Simulation summary

HfSSe₂ [P2₁/m, monoclinic]
functional: an optimally tuned hybrid (PBE-based)
tuned short-range exact-exchange admixture: 30.0 %
Wannier spread Ω of the orbital used for tuning: 2.54 Å²

Cu2InAlSeS3 [P1]
functional: an optimally tuned hybrid (PBE-based)
tuned short-range exact-exchange admixture: 25.5 %
Wannier spread Ω of the orbital used for tuning: 4.33 Å²

CaTa4O11 [P6322]
functional: an optimally tuned hybrid (PBE-based)
tuned short-range exact-exchange admixture: 25.9 %
Wannier spread Ω of the orbital used for tuning: 1.11 Å²

MgCdSe2 [P-4m2]
functional: an optimally tuned hybrid (PBE-based)
tuned short-range exact-exchange admixture: 37.5 %
Wannier spread Ω of the orbital used for tuning: 2.71 Å²